First-principles data

PBE0 predicts that MnCs2S2 (space group Ibam) (remark: not the ground state) has a magnetization M of 1.0 μB per atom.